Simulation summary

tetragonal BeHgS2 in I-42d, Li incorporated on the Be sublattice by HSE06 (remark: further charges may be stable) → (3+/-) thermodynamic transition level above the valence band edge 0.38 eV, (3+/-) thermodynamic transition level below the conduction band edge 2.11 eV
CrNb4S8 in P63/mmc, (0001) surface, ending in 4 S over 4 Nb by r2SCAN → work function 6.12 eV
CuBe2GaS4 in I-42m, (110) surface, ending in Be2S2 over CuGaS2, from the bulk band edges by r2SCAN → IP 5.86 eV
tetragonal Sc2Ba3O7 (001) in I4/mmm, top layer O, then Ba by r2SCAN → outward shift δz of outer O atoms with respect to mid-slab -0.02 Å
Sr7In3O2 in Cmmm, (110) surface, ending in Sr over In, Sr and In and, on the other side, ending in In over Sr by r2SCAN → average surface energy 0.66 J m-2, average tensile surface stress (τ11 + τ22)/2 0.7 N/m
orthorhombic ScAgBaS3 in Pnma, S monovacancy, crystallographic site 4c, frac. coords. [0.11, 0.25, 0.86] by HSE06 (remark: further charges may be stable) → (2+/0) thermodynamic transition level above the valence band edge 0.53 eV, (2+/0) thermodynamic transition level below the conduction band edge 1.35 eV
tetragonal Ga2ZnSiAs4 in I-42m, Si monovacancy, optimal growth conditions for forming the defect by r2SCAN with HSE06 band edges → E_form (EF at midgap) 2.27 eV
alpha-Al2O3 in R-3c, N on O's site next to N on O's site by HSE06 → (2+/+) thermodynamic transition level above the valence band edge 2.10 eV, (2+/+) thermodynamic transition level below the conduction band edge 6.00 eV, (+/0) thermodynamic transition level above the valence band edge 2.34 eV, (+/0) thermodynamic transition level below the conduction band edge 5.77 eV, (0/-) thermodynamic transition level above the valence band edge 3.59 eV, (0/-) thermodynamic transition level below the conduction band edge 4.51 eV